DFT results

- Cu2 Fe13 Si4(010) surface (Cmmm): RPBE adsorption energy of H by RPBE -0.26 eV, adsorption energy of CH3 by RPBE 0.30 eV, adsorption energy of H less that of CH3 by RPBE -0.56 eV
- gamma-ZrNiH₃: r2SCAN bulk modulus 161 GPa
- Tl2Pb2Te3 (R-3m): r2SCAN formation energy -0.4 eV/atom
- B1 Co47 H1 Si23 (Pm): r2SCAN largest atomic moment 1.23 μB, magnetisation 0.56 T, size of the spin polarisation at Fermi level 30 %, lead of parallel spins over the best other order 5 meV per magnetic atom